Calculated properties

Task: estimate the r2SCAN result for Cu$_{3}$Si (C2/m, monoclinic).
Answer: elastic tensor component C$_{46}$ 14.1 GPa

Task: estimate the r2SCAN result for Sc$_{6}$Ir$_{2}$Ga (Immm, orthorhombic).
Answer: Sc 3d partial density of states at the Fermi level per eV per Sc atom 1.02, Ir 5d partial density of states at the Fermi level per eV per Ir atom 0.20, Ga 4s partial density of states at the Fermi level per eV per Ga atom 0.021 and Ga 4p partial density of states at the Fermi level per eV per Ga atom 0.30

Task: estimate the r²SCAN+U result for La$_{5}$W$_{2}$O$_{12}$ (C2/m, monoclinic).
Answer: elastic tensor component C$_{44}$ 46.9 GPa, elastic tensor component C$_{55}$ 62.3 GPa, elastic tensor component C$_{66}$ 52.5 GPa, elastic tensor component C$_{15}$ 4.1 GPa, elastic tensor component C$_{25}$ 2.7 GPa and elastic tensor component C$_{35}$ -0.3 GPa

Q: What does r2SCAN give for Ir$_{2}$Zn$_{3}$ (C2/m, monoclinic)?
A: The formation enthalpy is -0.18 eV atom⁻¹.

Task: estimate the r2SCAN result for the Mössbauer hyperfine parameters of 99Ru in Pd$_{2}$RuTe$_{2}$ (Ibam, orthorhombic).
Answer: Ru isomer shift δ (vs. Ru metal) -0.55 mm/s, electric quadrupole interaction parameter eQV_zz for ruthenium -0.29 mm/s, electric field gradient V$_{zz}$ at Ru -3.80 ×10²¹ V/m² and EFG asymmetry parameter η at the Ru site 0.71

Q: What does r2SCAN give for hexagonal DyH$_{3}$?
A: The mean net atomic charge of Dy from Bader analysis is 1.89 e and the mean net atomic charge of H from Bader analysis is -0.63 e.

Task: estimate the r2SCAN result for NaGd(NH$_{2}$)$_{4}$ (C2/c, monoclinic).
Answer: E(VB) − E(VB−1) in the spin channel of the valence-band maximum 0.02 eV

Q: What does r2SCAN give for LaIr$_{2}$Ga$_{3}$ (Cmcm, orthorhombic)?
A: The density of electronic states at ε$_{F}$ is 0.43 per eV per atom.

Task: estimate the r²SCAN+rVV10 result for UIBrF (R3m, rhombohedral).
Answer: on-site magnetic moment m_U 2.50 μB

Q: What does r²SCAN+U shifted to the HSE06 gap give for CuNiF4 (Cmmm)?
A: The refractive index at 589 nm for light polarized along a is 1.59, the b-axis refractive index at 589 nm is 1.55 and the refractive index for 589 nm light polarised parallel to the c-axis is 1.57.

Q: What does r²SCAN+rVV10 shifted to the HSE06 gap give for C16H18NPS2 (P-1)?
A: The threshold energy for direct absorption of 1 per micrometer is 3.61 eV, the computed E$_{onset}$ − E$_{g}$ is 0.11 eV, the threshold energy for direct absorption of 10 per micrometer is 4.18 eV, the coefficient of direct absorption for 589 nm light is 0.00 per μm and the limiting efficiency of a 0.5-micrometre-thick solar cell based on the direct absorption spectrum is 0.6 %.

Q: What does r2SCAN give for La$_{2}$AuAl$_{7}$ (P$\bar{4}$m2, tetragonal)?
A: The density of electronic states at ε$_{F}$ is 0.24 per eV per atom.